Calculated properties

[RPBE ΔSCF on r²SCAN+rVV10 geometries] bare W(110), Si atom (bonded to 4 O, and to W of the surface) of intact adsorbed Si(OEt)4, coverage 0.88 per nm² (remark: its lab check passed, but had no case like this; partly dissociated, with a bond stretched by over 18%; at best metastable, as a reacted form is lower): Si 2p3/2 binding energy (referenced to the Fermi level, calibrated to one measured line) = 101.61 eV
[r²SCAN ΔSCF on r²SCAN+rVV10 geometries] clean β-Si₃N₄(0001) surface, surface Si atom (bonded to 3 N and H; 0.4 Å below the adsorbate-free surface's top heavy atom) beside intact adsorbed B2H6, at a coverage of 0.67/nm² (remark: its lab check passed, but had no case like this; the surface is metastable, as it has a lower form; at best metastable, as a reacted form is lower): Si 2p3/2 core-level binding energy (CLBE, from the surface's pre-adsorption vacuum level, aligned to one measured peak) = 107.15 eV, ΔBE(Si 2p3/2) vs. the substrate peak = 0.34 eV, initial-state contribution to the substrate-referenced silicon 2p3/2 binding-energy shift = 0.40 eV, Si 2p3/2 final-state shift vs. the substrate line = -0.06 eV
[RPBE ΔSCF on r²SCAN+rVV10 geometries] adsorbate-free Cu(110), Si atom (in C3H9Si; bonded to 3 C, and to 2 Cu of the surface) of the adsorbed product of the step SiMe3(NMe2) → SiMe3* + NMe2*, at a coverage of 0.93/nm² (remark: its lab check passed, but had no case like this; the product may have lower forms): Si 2p3/2 binding energy (referenced to the Fermi level, calibrated to one measured line) = 99.42 eV
[HSE06 ΔSCF on r²SCAN+rVV10 geometries] (OH + H)/Si(100)-(2×1) (one pair per dimer, all OH on one side of the row), surface Si atom (bonded to H and 2 Si, and to C of the adsorbate; 1.4 Å below the adsorbate-free surface's top heavy atom) beside reacted C2H2 (inserted into a surface Si-Si bond), at a coverage of 0.85/nm² (remark: the surface is metastable, as it has a lower form; other products may be lower): Si 2p3/2 core-level binding energy (CLBE, from the surface's pre-adsorption vacuum level, aligned to one measured peak) = 104.10 eV, ΔBE(Si 2p3/2) vs. the substrate peak = 0.42 eV
[HSE06 ΔSCF on r²SCAN+rVV10 geometries] HfO₂(001) (monoclinic, clean surface), Si atom (bonded to 4 O, and to O of the surface) of intact adsorbed Si(OEt)4, at a coverage of 0.95/nm² (remark: its lab check passed, but had no case like this; the surface is metastable, as it has a lower form; partly dissociated, with a bond stretched by over 18%; at best metastable, as a reacted form is lower): Si 2p3/2 core-level binding energy (CLBE, from the surface's pre-adsorption vacuum level, aligned to one measured peak) = 108.16 eV
[r²SCAN ΔSCF on r²SCAN+rVV10 geometries] bare Si₀.₅Ge₀.₅(100) in the p(2×2) buckled-dimer reconstruction, surface Si atom (bonded to Si and 2 Ge, and to C of the adsorbate; 0.5 Å below the adsorbate-free surface's top heavy atom) beside intact adsorbed hexafluorobutadiene, at a coverage of 0.82/nm² (remark: its lab check passed, but had no case like this; one random arrangement of the alloy): Si 2p3/2 core-level binding energy (CLBE, from the surface's pre-adsorption vacuum level, aligned to one measured peak) = 104.33 eV, ΔBE(Si 2p3/2) vs. the substrate peak = 0.12 eV, initial-state contribution to the substrate-referenced silicon 2p3/2 binding-energy shift = -0.09 eV, Si 2p3/2 final-state shift vs. the substrate line = 0.21 eV
[PBEsol ΔSCF on r²SCAN+rVV10 geometries] (101)-oriented α-cristobalite SiO₂ with a single-silanol surface concentration of 4.9 × 10¹⁴ cm⁻², Si atom (in H5N2Si; bonded to 2 H and N, and to O of the surface) of the adsorbed product of the step O-SiH3* + N2H4 → O-SiH2(NHNH2)* + H2 (earlier: SiH3(NiPr2) binds at O-H and loses NiPr2 as HNiPr2), at a coverage of 0.61/nm² (remark: its lab check passed, but had no case like this; the product may have lower forms): Si 2p3/2 core-level binding energy (CLBE, from the surface's pre-adsorption vacuum level, aligned to one measured peak) = 107.30 eV, ΔBE(Si 2p3/2) vs. the substrate peak = -1.10 eV
[r²SCAN ΔSCF on r²SCAN+rVV10 geometries] bare (001) surface of C54-TiSi₂, Si atom (in Br2Si; bonded to 2 Br, and to 2 Si and 2 Ti of the surface) of reacted SiBr4 (split into Br2Si (on Si and Ti) and 2 × Br (on Ti)), at a coverage of 0.64/nm² (remark: its lab check passed, but had no case like this; the thin slab distorts; the surface is metastable, as it has a lower form; other products may be lower): Si 2p3/2 binding energy (referenced to the Fermi level, calibrated to one measured line) = 100.14 eV, ΔBE(Si 2p3/2) vs. the substrate peak = 1.17 eV, initial-state contribution to the substrate-referenced silicon 2p3/2 binding-energy shift = 1.30 eV, Si 2p3/2 final-state shift vs. the substrate line = -0.13 eV
[r²SCAN ΔSCF on r²SCAN+rVV10 geometries] bare NiSi(010), in the setting Pnma, whose b is the shortest axis, surface Si atom (bonded to 4 Ni and Si, and to Cl of the adsorbate; level with the adsorbate-free surface's top heavy atom; one of 2 alike) beside intact adsorbed InCl3, coverage 0.89 per nm² (remark: its lab check passed, but had no case like this; the thin slab distorts; the surface is metastable, as it has a lower form; partly dissociated, with a bond stretched by over 18%; at best metastable, as a reacted form is lower): Si 2p3/2 binding energy (referenced to the Fermi level, calibrated to one measured line) = 99.90 eV, ΔBE(Si 2p3/2) vs. the substrate peak = 0.33 eV, initial-state contribution to the substrate-referenced silicon 2p3/2 binding-energy shift = 0.25 eV, Si 2p3/2 final-state shift vs. the substrate line = 0.08 eV
[PBEsol ΔSCF on r²SCAN+rVV10 geometries] bare Ge(100), with buckled dimers (p(2×2)), Si atom (bonded to N and 3 C; one of 2 alike) of intact adsorbed SiMe3(NHSiMe3), coverage 0.78 per nm² (remark: its lab check passed, but had no case like this): Si 2p3/2 core-level binding energy (CLBE, from the surface's pre-adsorption vacuum level, aligned to one measured peak) = 106.02 eV
[r²SCAN ΔSCF on r²SCAN+rVV10 geometries] F/AlN(0001) at θ = 0.75 F per surface Al, Si atom (bonded to 2 H and 2 Cl) of intact adsorbed SiH2Cl2, at a coverage of 1.00/nm² (remark: its lab check passed, but had no case like this; the slab has an unscreened polarization field; the slab's own field lowers the top's lines by roughly 0.55 eV against the substrate's; at best metastable, as a reacted form is lower; a bond of the surface opens): Si 2p3/2 core-level binding energy (CLBE, from the surface's pre-adsorption vacuum level, aligned to one measured peak) = 108.92 eV
[r²SCAN ΔSCF on r²SCAN+rVV10 geometries] Si-terminated bare CoSi₂(111) surface (outermost trilayer Si-Co-Si), Si atom (bonded to 3 H, and to Co and Si of the surface) of intact adsorbed SiH3, at a coverage of 0.91/nm² (remark: its lab check passed, but had no case like this): Si 2p3/2 binding energy (referenced to the Fermi level, calibrated to one measured line) = 99.90 eV, ΔBE(Si 2p3/2) vs. the substrate peak = 0.52 eV, initial-state contribution to the substrate-referenced silicon 2p3/2 binding-energy shift = 0.07 eV, Si 2p3/2 final-state shift vs. the substrate line = 0.45 eV